orthorhombic NbV<sub>2</sub>B<sub>4</sub> (space group Immm, No. 71) by DFT (r2SCAN) => E<sub>form</sub> -0.85 eV/atom
tetragonal KSn (space group I4<sub>1</sub>/acd, No. 142) by DFT (r2SCAN) => E<sub>form</sub> -0.37 eV/atom